KCdTlCl6 [P312] / MS-PBEl / E_f: -1.10 eV atom⁻¹
Sc3GaN4 [Pmmm] / DFT (r2SCAN) / E_f: -1.67 eV atom⁻¹